Computed values

[PBEsol+DMFT] Fe5Si3 in Im-3m, Mn substituting for Fe (next to 8 Fe), 20% Mn: maximum dynamically screened moment of a d shell in the paramagnetic state = 2.631 μB, instantaneous d-shell moment (maximum over sites) = 2.978 μB
[PBEsol+DMFT] (100)-oriented Nb4N5 surface in I4/m, 3.4 Å film: maximum dynamically screened moment of a d shell in the paramagnetic state = 0.088 μB, instantaneous d-shell moment (maximum over sites) = 1.551 μB, m*/m_band = 1.068
[PBEsol+DMFT] beta-MgMoO4 in C2/m, Si substituting for O (site 2 of 5), 1 in 32: maximum dynamically screened moment of a d shell in the paramagnetic state = 0.910 μB, instantaneous d-shell moment (maximum over sites) = 1.726 μB
[PBEsol+DMFT] TiMnTe4 in P-3m1, neutral Ti vacancy, 24-atom cell: maximum dynamically screened moment of a d shell in the paramagnetic state = 3.144 μB, instantaneous d-shell moment (maximum over sites) = 3.367 μB
[PBEsol+DMFT] TiSnSe2Te2 in P2/m, neutral Sn_i, 24-atom cell: maximum dynamically screened moment of a d shell in the paramagnetic state = 0.129 μB, instantaneous d-shell moment (maximum over sites) = 1.513 μB
[PBEsol+DMFT] D019 Fe3Sn in P63/mmc: maximum dynamically screened moment of a d shell in the paramagnetic state = 1.885 μB, instantaneous d-shell moment (maximum over sites) = 2.379 μB
[PBEsol+DMFT] Mn3Al10 in P63/mmc: maximum dynamically screened moment of a d shell in the paramagnetic state = 0.828 μB, instantaneous d-shell moment (maximum over sites) = 2.059 μB
[PBEsol+DMFT] (101)-oriented YV2Al4 surface in I4/mmm, 12.3 Å film: maximum dynamically screened moment of a d shell in the paramagnetic state = 1.374 μB, instantaneous d-shell moment (maximum over sites) = 2.327 μB, m*/m_band = 1.755
[PBEsol+DMFT] La2Pd2Cu in Immm: maximum dynamically screened moment of a d shell in the paramagnetic state = 0.006 μB, instantaneous d-shell moment (maximum over sites) = 0.741 μB, m*/m_band = 1.006
[PBEsol+DMFT] MnIr2Al4 in R-3m: maximum dynamically screened moment of a d shell in the paramagnetic state = 3.095 μB, instantaneous d-shell moment (maximum over sites) = 3.316 μB
[PBEsol+DMFT] TiCrC in P-62m, Ge_C (9-fold site), 1 in 9: maximum dynamically screened moment of a d shell in the paramagnetic state = 0.594 μB, instantaneous d-shell moment (maximum over sites) = 1.999 μB
[PBEsol+DMFT] Cs2Ni3S4 in Fmmm: maximum dynamically screened moment of a d shell in the paramagnetic state = 0.020 μB, instantaneous d-shell moment (maximum over sites) = 0.920 μB
[PBEsol+DMFT] Ca2ScMoO6 in C2/m, Ta_Mo, 1 in 4: maximum dynamically screened moment of a d shell in the paramagnetic state = 0.889 μB, instantaneous d-shell moment (maximum over sites) = 1.640 μB
[PBEsol+DMFT] Ti4Cu2O in Fd-3m: maximum dynamically screened moment of a d shell in the paramagnetic state = 0.429 μB, instantaneous d-shell moment (maximum over sites) = 1.688 μB
[PBEsol+DMFT] AlB2-type CrB2 in P6/mmm, P_B, 12.5% P: maximum dynamically screened moment of a d shell in the paramagnetic state = 1.670 μB, instantaneous d-shell moment (maximum over sites) = 2.471 μB
[PBEsol+DMFT] ScRuPtSn in I-4m2: maximum dynamically screened moment of a d shell in the paramagnetic state = 0.058 μB, instantaneous d-shell moment (maximum over sites) = 1.426 μB, m*/m_band = 1.084